FeCu2Sn4 (space group I4/mmm) by r2SCAN+rVV10 -> ΔH_f 0.3 eV per atom
Mn3Pb (space group Cmcm) by DFT (r2SCAN) (remark: doubtful) -> ΔH_f 0.1 eV per atom